Computed values

Au2In3Ga in P-4m2, no. 115 by r²SCAN => spin polarization P of the electric current (P < 0 for minority spin) 0.00 %, minimum plasma energy ħω_p over all directions 7.19 eV, maximum plasma frequency over all directions 7.24 eV, ρ × λ 12.2 10⁻¹⁶ Ω m², (ρλ)_min (best transport axis) 12.1 10⁻¹⁶ Ω m², ρ0λ along the worst transport axis 12.7 10⁻¹⁶ Ω m²
Sb3Te2 in R-3m, no. 166 by r²SCAN => spin polarization P of the electric current (P < 0 for minority spin) 0.00 %, minimum plasma energy ħω_p over all directions 4.83 eV, maximum plasma frequency over all directions 5.35 eV, ρ × λ 15.1 10⁻¹⁶ Ω m², (ρλ)_min (best transport axis) 14.6 10⁻¹⁶ Ω m², ρ0λ along the worst transport axis 16.2 10⁻¹⁶ Ω m²
TlTe3 in Im-3m, no. 229 by r²SCAN+rVV10 => spin polarization P of the electric current (P < 0 for minority spin) 0.00 %, square root of the Fermi-surface average of v_F² 10.39 10⁵ m/s, minimum plasma energy ħω_p over all directions 7.23 eV, ρ × λ 10.5 10⁻¹⁶ Ω m², (ρλ)_min (best transport axis) 10.5 10⁻¹⁶ Ω m², ρ0λ along the worst transport axis 10.5 10⁻¹⁶ Ω m²
BaCaN4 in C2/m, no. 12 by r²SCAN => spin polarization P of the electric current (P < 0 for minority spin) 0.00 %, minimum plasma energy ħω_p over all directions 0.34 eV, maximum plasma frequency over all directions 0.83 eV, ρ × λ 324.7 10⁻¹⁶ Ω m², (ρλ)_min (best transport axis) 198.7 10⁻¹⁶ Ω m², ρ0λ along the worst transport axis 694.6 10⁻¹⁶ Ω m²